First-principles data

r²SCAN run on (0001)-oriented Ag3AuPt2 surface [P-3m1], t_film = 21.2 Å (remark: doubtful) finished: mean density of states in a window of roughly ±0.2 eV centred on E_F = 0.331 states/eV per atom
HSE06 run on HgCd4S3Te2 [Cm], Sb-on-Te substitution (SbTe) (site 1 of 2), 1-in-6 replacement (remark: doubtful) finished: total spin magnetic moment of the cell = 0.000 Bohr magnetons, largest local spin magnetic moment μ_spin = 0.000 Bohr magnetons
GGA-PBEsol run on (110)-oriented W3Nb2Ta surface [P4/mmm], t_film = 9.1 Å finished: mean density of states in a window of roughly ±0.2 eV centred on E_F = 0.789 states/eV per atom
r²SCAN run on PdPt2Ge [Fmmm], Si-on-Ge substitution (SiGe), 1-in-8 replacement finished: unit cell dimension a = 7.706 Å, lattice parameter b = 7.776 Å, c lattice constant = 8.025 Å, mean distance between the dopant and its 12 nearest neighbours = 2.757 Å, relative change in volume per atom = -0.458 %